[r2SCAN with HSE06 band edges] monoclinic Y2O2(O2) [C2/m], hydrogen interstitial defect (H_{i}), equilibrated with the crystal's decomposition phases (remark: further charges may be stable): defect formation energy at the valence band maximum (q = +1) = -0.18 eV, defect formation energy at the valence band maximum (q = 0) = 2.11 eV, defect formation energy at the valence band maximum (q = -1) = 4.24 eV
[DFT-HSE06] brownmillerite C2A, (1 1 0) surface plane, half a plane of Al termination above CaO, from the bulk band edges: ionisation energy = 4.82 eV
[r2SCAN with HSE06 band edges] tetragonal Zr3GeO8 [I-42m], hydrogen interstitial defect (H_{i}), in the growth limit that most favours this defect: defect formation energy at the valence band maximum (q = +1) = -1.75 eV, defect formation energy at the valence band maximum (q = -1) = 6.64 eV
[DFT-r2SCAN] Sr2ZnGe2OS6 [P-421m], (110) surface, ending in half a plane of Zn over 2 S: surface energy = 0.58 J m-2
[DD-RSH-CAM] monoclinic LaSbS2Br2 [P21/c], vacancy on the sulfur sublattice (V_{S}), 4e site (0.16, 0.07, 0.81): trap level Et − Ev (2+/+) = 1.46 eV, trap depth Ec − Et (2+/+) = 2.03 eV, trap level Et − Ev (+/0) = 1.57 eV, trap depth Ec − Et (+/0) = 1.92 eV
[r2SCAN with HSE06 band edges] Ca3MgO4 [Cmmm], La on Ca's site, site 2a at 0 0 0, in the growth that favours it most (remark: further charges may be stable): defect formation energy at the valence band maximum (q = +1) = -3.38 eV
[DFT-r2SCAN] orthorhombic SrNdCuS3 [Pnma], (0 0 1) surface plane, Sr termination above S (remark: 4f levels left out): calculated electronic band gap of the surface = 1.20 eV
[r2SCAN with HSE06 band edges] cubic Mg6SnO8 [Fm-3m], magnesium self-interstitial (Mg_{i}) (remark: further charges may be stable; The perfect crystal gains by a distortion that a defect or a carrier set off in another calculation, so it is probably unstable at 0 K, and these numbers are for the undistorted form): trap level Et − Ev (2+/+) = 5.45 eV, trap depth Ec − Et (2+/+) = 0.12 eV